First-principles data

[PBE+D3(BJ)] gold(I) iodide (P42/ncm): harmonic mean of the directional hole effective masses = 0.517 m_e
[DFT-PBE] ordered Mg0.5Zn0.5Se (P3m1): harmonic mean of the directional hole effective masses = 0.344 m_e, Hill shear modulus = 19.48 GPa, E_Hill = 51.70 GPa, second-order elastic constant C11 = 77.50 GPa, second-order elastic constant C12 = 38.67 GPa
[DFT-PBE] ordered MgGe0.5Si0.5O3 (R3): harmonic mean of the directional hole effective masses = 2.295 m_e
[revTPSS] RbKS3 (Cmc21): harmonic mean of the directional hole effective masses = 3.087 m_e
[r2SCAN+D4] ordered Al0.5Ga0.5Te0.5Se0.5 (P3m1): harmonic mean of the directional hole effective masses = 0.352 m_e, Hill shear modulus = 16.73 GPa, E_Hill = 41.57 GPa, highest Γ-point phonon frequency of the simulation cell = 410.2 cm-1, formation energy referenced to the P-6m2 phases of Ga2TeSe and Al2TeSe = -10.65 meV per atom
[DFT-PBE] 2H-molybdenum ditelluride (remark: doubtful): harmonic mean of the directional hole effective masses = 1.500 m_e
[DFT-r2SCAN] HfGe2SiO8 (Pm): harmonic mean of the directional hole effective masses = 1.538 m_e
[DFT-PBEsol] BaPbSr2Sn4O12 (P4/mmm) (remark: doubtful): harmonic mean of the directional hole effective masses = 1.089 m_e